First-principles data

Within PBE+D3(BJ), a nanosheet of Sb2 Se2 Te1 (2L, parallel orientation, Se eclipsing Se) (remark: doubtful) is found to have an ionization energy of 4.6 eV.

C15 SrPd₂ was studied in PBE, where its energy of formation equals -0.6 eV/atom.